Computed values

With WC, we obtain for Nb2MoRu9 [P-3m1, trigonal] (remark: doubtful: it includes the strain energy of another functional's geometry) an energy of mixing from NbRu3 and MoRu3 in the Pm-3m structure of -1.398 meV/atom.